HSE06 ΔSCF on r2SCAN+rVV10 geometries gives a C atom (bonded to 3 H and N; one of 4 alike) of intact adsorbed Hf(NEtMe)4 on (-111) face of monoclinic-phase HfO2 hydroxylated to 2.3 terminal and 2.3 bridging OH nm⁻² with 2.3 coadsorbed H2O nm⁻² (coverage 0.76 per nm²) (remark: not checked against measurements; at best metastable, as a reacted form is lower; a bond of the surface opens) a C 1s core-level shift (CLS) vs. C bonded to 3 H and N in gas-phase TEMAH, averaged over 4 such atoms of -0.85 eV.
r2SCAN ΔSCF on r2SCAN+rVV10 geometries gives a C atom (in C12H33HfN4; bonded to 2 H, N and C; C-N 1.49 Å, C-C 1.52 Å; one of 2 alike) of reacted Hf(NEtMe)4 (turned into C12H33HfN4 (with H from the slab, on O)) on hydroxylated (111) surface of bixbyite-type In2O3 with a bridging OH coverage of 3.4 nm⁻² (coverage 0.56 per nm²) (remark: not checked against measurements; other products may be lower) an EB(C 1s) − EB(C 1s of C bonded to 2 H, N and C in gas-phase Hf(NEtMe)4) of -0.43 eV, an initial-state core-level binding-energy shift of C 1s relative to C bonded to 2 H, N and C in TEMAH gas of 0.50 eV and a ΔBE_FS of C 1s relative to C bonded to 2 H, N and C in gaseous Hf(NEtMe)4 of -0.93 eV.
PBEsol ΔSCF on r2SCAN+rVV10 geometries predicts that a C atom (bonded to 3 H and Pt, and to Mo of the surface; one of 2 alike) of intact adsorbed Pt(MeCp)Me3 on adsorbate-free Mo(110) (coverage 0.89 per nm²) (remark: not checked against measurements; partly dissociated, with a bond stretched by over 18%) has a C 1s XPS chemical shift vs. C bonded to 3 H and Pt in gas-phase (MeCp)PtMe3 (adsorbate-free surface work function added) of -0.57 eV.
r2SCAN ΔSCF on r2SCAN+rVV10 geometries predicts that a C atom (in C9H23HfN2O; bonded to 3 H and N; 3.0 Å above the adsorbate-free surface's top heavy atom) of the adsorbed product of the step O-Hf(NEtMe)3* + iPrOH → O-Hf(NEtMe)2(OiPr)* + HNEtMe (earlier: Hf(NEtMe)4 binds at O-H and loses NEtMe as HNEtMe) on OH-terminated α-cristobalite SiO2(101) bearing 4.9 single Si–OH groups per square nanometer (coverage 0.61 per nm²) (remark: not checked against measurements; the product may have lower forms) has a C 1s core-level shift (CLS) vs. C bonded to 3 H and N in gas-phase TEMAH, averaged over 4 such atoms of 0.22 eV, a ΔEIS(C 1s) relative to C bonded to 3 H and N in gaseous Hf(NEtMe)4, averaged over 4 such atoms of 0.64 eV and a C 1s CLS final-state contribution (ref. C bonded to 3 H and N, gaseous Hf(NEtMe)4, mean over 4 such atoms) of -0.42 eV.
r2SCAN ΔSCF on r2SCAN+rVV10 geometries gives a C atom (bonded to 3 F and C; one of 2 alike) of intact adsorbed hexafluoroacetylacetone (enol) on clean (0001) surface of hexagonal La2O3 (coverage 0.83 per nm²) (remark: not checked against measurements; a little less sure, as it converged slowly) a C 1s binding energy shift referenced to gas-phase 1,1,1,5,5,5-hexafluoro-2,4-pentanedione (C bonded to 3 F and C), mean over 2 such atoms of -2.20 eV and a final-state (screening) part of the C 1s shift (relative to C bonded to 3 F and C in gaseous Hhfac, a mean over 2 such atoms) of -1.16 eV.
PBEsol ΔSCF on r2SCAN+rVV10 geometries gives a C atom (in C12H29N3Ta; bonded to 3 H and C; one of 7 alike) of the adsorbed product of the step Ta(NtBu)(NEt2)3 → Ta(NtBu)(NEt2)2* + NEt2* on bare TiN(100) (coverage 0.86 per nm²) (remark: not checked against measurements; the product may have lower forms; the hole is probably overscreened in this small cell) a core-level C 1s binding-energy shift (relative to C bonded to 3 H and C in gaseous Ta(NtBu)(NEt2)3, C-C 1.53 Å, after adding the adsorbate-free surface's work function) of -1.19 eV.
PBEsol ΔSCF on r2SCAN+rVV10 geometries predicts that a C atom (bonded to 3 H and Si; C-Si 1.91 Å) of intact adsorbed SiMe3(NHSiMe3) on p(2×2)-O/Ir(111) (0.25 ML, fcc hollow) (coverage 0.98 per nm²) (remark: not checked against measurements) has a core-level C 1s binding-energy shift (relative to C bonded to 3 H and Si in gaseous SiMe3(NHSiMe3), 1.87 Å from its heavy neighbour, after adding the adsorbate-free surface's work function) of -0.81 eV.
r2SCAN ΔSCF on r2SCAN+rVV10 geometries gives a C atom (bonded to N and 3 C; one of 2 alike) of intact adsorbed SiH2(NHtBu)2 on adsorbate-free Cu(111) (coverage 0.67 per nm²) (remark: not checked against measurements; a charge-transfer final state, so the main line may lie higher) a core-level C 1s binding-energy shift (relative to C bonded to N and 3 C in gaseous SiH2(NHtBu)2, after adding the adsorbate-free surface's work function) of -0.21 eV and a final-state (screening) part of the C 1s shift (relative to C bonded to N and 3 C in gaseous SiH2(NHtBu)2, after adding the adsorbate-free surface's work function) of -1.51 eV.
RPBE ΔSCF on r2SCAN+rVV10 geometries predicts that a C atom (bonded to 2 H, N and C) of intact adsorbed BuNH2 on adsorbate-free W(110) (coverage 0.88 per nm²) (remark: not checked against measurements) has a core-level C 1s binding-energy shift (relative to C bonded to 2 H, N and C in gaseous BuNH2, after adding the adsorbate-free surface's work function) of -0.57 eV.
PBEsol ΔSCF on r2SCAN geometries gives a sulfur-vacancy complex (S_C–Vac_C) in cubic diamond (carbon) (charge 0, atom: C with 4 C at 1.54 to 1.57 Å, 3.1 Å from the defect) (remark: such values missed their lab check; one k-point can split like atoms by about 0.3 eV) an EB(C 1s) − EB(C 1s, perfect crystal) of 0.13 eV.
HSE06 ΔSCF on r2SCAN+rVV10 geometries predicts that a C atom (bonded to H and 2 O, and to O of the surface) of intact adsorbed HCOOH on clean β-Ga2O3(010) surface (coverage 0.73 per nm²) (remark: not checked against measurements; the surface is metastable, as it has a lower form; at best metastable, as a reacted form is lower; a bond of the surface opens) has a C 1s XPS peak shift on the binding-energy scale (zero at C bonded to H and 2 O in gas-phase HCOOH) of -1.01 eV.
PBEsol ΔSCF on r2SCAN+rVV10 geometries predicts that a C atom (in C8H24N4Ta; bonded to 3 H and N; one of 8 alike) of reacted Ta(NMe2)5 (split into C8H24N4Ta (on Ni and Si) and C2H6N (on Ni and Si)) on bare (010) surface of NiSi (space group Pnma, b < a and b < c) (coverage 0.44 per nm²) (remark: not checked against measurements; the thin slab distorts; the surface is metastable, as it has a lower form; other products may be lower; a charge-transfer final state, so the main line may lie higher) has a C 1s XPS chemical shift vs. C bonded to 3 H and N in gas-phase Ta[N(CH3)2]5 (adsorbate-free surface work function added) of 0.41 eV.